Simulation summary

compound, space group, system, functional, work function [eV], experiment
ZnAuCa2, "Amm2, no. 38", "(100) surface plane, terminated by CaZn over CaAu", DFT-r2SCAN, 3.01, -
Sn5Zn2Hg3Cu10S20, "C2, no. 5", "(001) surface plane, terminated by S over Cu, S, Sn, S, Cu, S, Hg, S, Cu and S", DFT-r2SCAN, 6.08, -
ZrTi2Al4, I4/mmm, "(110) surface, ending in ZrAl2 over Al", DFT-r2SCAN, 4.21, -
D022 Ni3V, "I4/mmm, no. 139", "(112) surface plane, terminated by Ni3V over Ni3V", DFT-r2SCAN, 5.06, -
La6SiSe3S2, "C2/m, no. 12", "(100) surface plane, terminated by La2SeS over La2SiSe", r2SCAN+rVV10, 2.28, -
Ta3S5, P1, "(21-2) surface, ending in TaS5 over 5 Ta", DFT-r2SCAN, 4.20, -
Cu2Al3, P-3m1, "(10-10) surface, ending in half a plane of Al over CuAl", DFT-r2SCAN, 4.51, -
Y6RhTe2, Pnma, "(001) surface, ending in Te over Y and Y", r2SCAN+rVV10, 3.26, -
UNi4Sn, F-43m, "(111) surface, ending in 3 Ni over U", DFT-r2SCAN, 4.85, -
Ni8Pd, I4/mmm, "(100) surface, ending in 3 Ni over Ni2Pd", DFT-r2SCAN, 4.30, -
Cu7Mn, "Fm-3m, no. 225", "(110) surface plane, terminated by half a plane of Cu over MnCu3", DFT-r2SCAN, 4.42, -
YbFe2Ge2, I4/mmm, "(001) surface, ending in Ge over 2 Fe", DFT-r2SCAN, 4.58, -
HfTiCu2Si4, P4mm, "(001) surface, ending in 2 Cu over Si and Hf", DFT-r2SCAN, 4.82, -
MgTm2Ge2, "P4/mbm, no. 127", "(100) surface plane, terminated by half a plane of Mg over Ge", DFT-r2SCAN, 3.94, -
AlPtMg, "Pnma, no. 62", "(100) surface plane, terminated by Mg over Al", DFT-r2SCAN, 3.59, -
B20 AlPd, -, "(110) surface plane, terminated by Al over AlPd", DFT-r2SCAN, 4.61, -
anti-Th3P4-type Bi3Tb4, -, "(211) surface plane, terminated by half a plane of Tb over Tb and Bi", r2SCAN+rVV10, 2.93, -
Nd5Ga3, I4/mcm, "(110) surface, ending in half a plane of Ga over 2 Nd", DFT-r2SCAN, 3.36, -
Nb2GaC MAX phase, P63/mmc, "(10-11) surface, ending in Ga over Nb", DFT-r2SCAN, 4.06, -
NiCoCaSi2, "I-4m2, no. 119", "(001) surface plane, terminated by Si over CoNi", DFT-r2SCAN, 4.69, -
AlZn3Nb2, "R-3m, no. 166", "(10-11) surface plane, terminated by Zn2Al over Nb", DFT-r2SCAN, 4.58, -
Sc3AsTe3, "P63/m, no. 176", "(10-10) surface plane, terminated by Te over Sc", r2SCAN+rVV10, 5.85, -
AlB2-type HfB2, P6/mmm, "(0001) surface, ending in 2 B over Hf", DFT-r2SCAN, 6.17, HfB2 (P6/mmm): work function 3.85 eV
Mn12Tm, "I-4m2, no. 119", "(101) surface plane, terminated by Mn over TmMn2", DFT-r2SCAN, 3.83, -